Simulation summary

Pb2PoTe in Fd-3m | r²SCAN+rVV10 | magnetic moment 0.00 μB per atom
C$_3$ScW$_2$ in P6$_3$/mmc | linear response in r²SCAN | electron-phonon mass enhancement parameter λ at the r2SCAN level 0.81
RhCuSi in Pnma | DFT (r2SCAN) | shear modulus μ 50 GPa | modulus of elasticity 138 GPa
CsLaS$_2$ in R$\bar{3}$m | r²SCAN+rVV10 | shear modulus μ 23 GPa | modulus of elasticity 58 GPa
Sr6Mg23Bi in Fm-3m | DFT (r2SCAN) | computed VBM–CBM gap 0.00 eV
In$_2$MgP$_4$Si in I$\bar{4}$ | ensemble Monte Carlo (on r²SCAN's valleys corrected by HSE06) | Monte Carlo electron mobility along the field 1100 cm2/V·s
La$_5$Mo$_2$O$_{12}$ in C2 | Boltzmann equation in r²SCAN+U | proportion of κ$_{lat}$ due to intermode phonon tunnelling at 300 K (Boltzmann transport, r²SCAN+U) 10.53 % | average phonon linewidth-to-frequency ratio at 300 K from the Boltzmann transport equation with r2SCAN+U 2.82 %
hexagonal antiperovskite Ba3SbN in P63/mmc | r²SCAN+rVV10 | formation energy -1.13 eV atom⁻¹
CsScO2 in P21/c | r²SCAN+rVV10 | computed minimum direct energy gap 4.03 eV
double perovskite Ba$_2$InO$_6$Ta(100) slab | DFT (r2SCAN) | specific surface energy 1.20 J/m2
P$_4$Sm$_3$Th in Cmmm | DFT (r2SCAN) | formation energy -1.84 eV atom⁻¹
O$_2$ScSeY in P3m1 | DFT (r2SCAN) | formation energy -3.28 eV atom⁻¹
strontianite (CO$_3$Sr) in Pnma, (201) face | DFT (r2SCAN) | specific surface energy 0.59 J/m2
Mg2Zn2N2IBr in Pbca | r²SCAN+rVV10 | magnetic moment 0.00 μB per atom
CaHfF6 in Fm-3m | r²SCAN, of the electrons alone, at long wavelengths | birefringence Δn 0.000 | refraction index 1.370
BSZr$_2$(10$\bar{1}$4) slab in R$\bar{3}$m | DFT (r2SCAN) | specific surface energy 1.31 J/m2